{"formula": "h-boron nitride", "case": "N_B–Al_B, at the measured lattice, charge +1, spin 1/2, about C1 symmetry, nucleus: N with 3 N at 1.34 to 1.40 Å, part of the defect and with the most spin", "xc": "DFT-HSE06", "isotropic part of the nitrogen-14 hyperfine tensor [MHz]": 43.8, "¹⁴N dipolar HFCC A_dip (A∥ = A_iso + 2A_dip) [MHz]": 31.7, "e²Qq/h (¹⁴N) [MHz]": -5.59, "asymmetry of the EFG tensor": 0.13, "local spin population from Voronoi analysis [electrons]": 0.460, "s contribution to the site's PAW-sphere spin magnetisation [electrons]": 0.021}
{"formula": "wurtzite gallium nitride", "sg": "P63mc", "case": "Fe_Ga–B_Ga, charge +1, spin 3, about C1 symmetry, nucleus: N with 3 Ga at 1.93 Å, 3.83 Å from the atom with the most spin", "xc": "r²SCAN on HSE06 geometries", "remark": "a state with opposed spins is lower; not HSE06's ground state; in a test radical the isotropic part was over 25% off the all-electron value", "isotropic part of the nitrogen-14 hyperfine tensor [MHz]": 9.22, "¹⁴N dipolar HFCC A_dip (A∥ = A_iso + 2A_dip) [MHz]": 6.05}
{"formula": "wurtzite aluminum nitride", "sg": "P63mc", "case": "H_i–Zn_Al, charge +1, spin 1/2, about Cs symmetry, nucleus: N with 3 Al at 1.90 to 1.94 Å and 1 Zn at 2.04 Å, with the most spin", "xc": "PBEsol on HSE06 geometries", "isotropic part of the nitrogen-14 hyperfine tensor [MHz]": 6.70, "¹⁴N dipolar HFCC A_dip (A∥ = A_iso + 2A_dip) [MHz]": 14.0, "e²Qq/h (¹⁴N) [MHz]": 3.12, "local spin population from Voronoi analysis [electrons]": 0.296}